Calculated properties

## amorphous phase of InGaZnO₄ (3 K/ps quench), O atom (bonded to 1 In, 1 Ga and 2 Zn; 3.47 Å from the defect) at interstitial H (charge -1; as a hydroxyl; nearest metals Ga at 2.4 Å, Ga at 2.5 Å, Zn at 2.5 Å, Ga at 2.8 Å and In at 2.8 Å)
r²SCAN results
remark: not checked against measurements; a learned potential made the glass; the structure isn't a minimum in HSE06; metals trap two of the electrons, and in HSE06 such forms are almost never as stable as charge +1; includes a lasting rearrangement of the glass; without the cell's charged background, about 0.2 eV higher per unit of positive charge; with the core hole its sign may differ
initial-state O 1s core-level shift (CLS) from the mean O binding energy in the defect-free film: 0.10 eV
initial-state contribution to the O 1s binding energy shift, referenced to the same atom with no defect present: -0.53 eV